At the r2SCAN level, francium lutetium silver bromide (Fr2LuAgBr6) in Fm-3m (uniaxial strain ∥ [110]: -0.75%) shows an energy relative to the unstrained cell of 0.167 meV/atom and a uniaxial stress, positive in tension of -0.208 GPa.
According to r2SCAN, Mg2Hg2Se3Te in P-4m2 ((100) biaxial strain, ε = -1.6%) has an energy relative to the unstrained cell of 3.280 meV/atom and a mean in-plane stress, positive in tension of -1.116 GPa.
According to r2SCAN, In2S in Cmcm (-1.5% biaxial strain in the (001) plane) (remark: doubtful) has an energy relative to the unstrained cell of 4.928 meV/atom.
At the PET-MAD-S 1.6 (machine-learned potential) level, Cu3Sn intermetallic in P63/mmc ((11-20) biaxial strain, ε = -1.5%) shows an energy relative to the unstrained cell of 2.937 meV/atom and a mean in-plane stress, positive in tension of -2.256 GPa.
At the r2SCAN level, lead oxide (PbO2) in I4/m (uniaxial strain ∥ [110]: -4.5%) shows an energy relative to the unstrained cell of 4.016 meV/atom and a uniaxial stress, positive in tension of -1.545 GPa.
At the PET-OMat-S (machine-learned potential) level, B3As2Sb in P3m1 ((10-10) biaxial strain, ε = -2.25%) shows an energy relative to the unstrained cell of 14.33 meV/atom and a mean in-plane stress, positive in tension of -6.841 GPa.
At the PET-MAD-S 1.6+D3(BJ) (machine-learned potential) level, β-V2O5 in P21/m (-1.2% uniaxial strain along [100]) shows an energy relative to the unstrained cell of 0.728 meV/atom and a uniaxial stress, positive in tension of -1.781 GPa.
According to MACE-MPA-0 (machine-learned potential), Ga3InSb3As in Pmm2 (uniaxial strain ∥ [100]: +0.75%) has an energy relative to the unstrained cell of 0.310 meV/atom and a uniaxial stress, positive in tension of 0.441 GPa.
At the PET-MAD-S 1.6 (machine-learned potential) level, Al4AsSb3 in P-4m2 (uniaxial strain ∥ [100]: -2%) shows an energy relative to the unstrained cell of 2.879 meV/atom and a uniaxial stress, positive in tension of -1.648 GPa.
At the SevenNet-0+D3(BJ) (machine-learned potential) level, Bi3SbS3Te3 in Pm (uniaxial strain ∥ [010]: -0.8%) shows an energy relative to the unstrained cell of 0.198 meV/atom and a uniaxial stress, positive in tension of -0.278 GPa.
At the r²SCAN+SOC level, Sc3K3Se2STe3 in Cm (uniaxial strain ∥ [100]: +0.8%) shows an energy relative to the unstrained cell of 0.358 meV/atom and a uniaxial stress, positive in tension of 0.501 GPa.
At the PBEsol level, PdTlRbF3Br in Pm ((001) biaxial strain, ε = +2%) shows an energy relative to the unstrained cell of 2.255 meV/atom and a mean in-plane stress, positive in tension of 0.784 GPa.